Calculated properties

ordered Ba3ZnGa0.5In1.5 [Immm, no. 71] | r²SCAN+SOC | density of states within about 0.4 eV of the Fermi energy 0.723 states/eV per atom
Pd2Co9Fe [P3m1, no. 156], in the FeCo9Ni2 lattice | HSE06 (remark: doubtful: the cell isn't fully relaxed) | density of states within about 0.4 eV of the Fermi energy 0.392 states/eV per atom | electron spin polarization in an energy window around EF -43.89 % | max. atomic spin moment ms 3.162 Bohr magnetons
Ta6S [P-1, no. 2] | HISS | density of states within about 0.4 eV of the Fermi energy 0.373 states/eV per atom
SnC9Si2 [P-4m2] | vdW-DF-cx | density of states within about 0.4 eV of the Fermi energy 0.058 states/eV per atom
Mo3Co5 [P4/mmm, no. 123] | BEEF-vdW | density of states within about 0.4 eV of the Fermi energy 1.144 states/eV per atom | electron spin polarization in an energy window around EF -29.02 % | max. atomic spin moment ms 1.534 Bohr magnetons
Ni2Sc7Te2 [Imm2, no. 44], -3% uniaxial strain parallel to [100] | r2SCAN | density of states within about 0.4 eV of the Fermi energy 0.809 states/eV per atom | strain energy per atom 6.573 meV atom⁻¹ | σ (uniaxial, tension positive) -3.373 GPa
ordered WZrSe1.5Te2.5 [P3m1, no. 156] | rev-vdW-DF2 | density of states within about 0.4 eV of the Fermi energy 0.432 states/eV per atom
H4FeO2Br2 [C2/m], spins up-up-down-down | r2SCAN | density of states within about 0.4 eV of the Fermi energy 0.277 states/eV per atom | max. atomic spin moment ms 3.625 Bohr magnetons | energy relative to the FM-initialized state 1.976 meV per Fe atom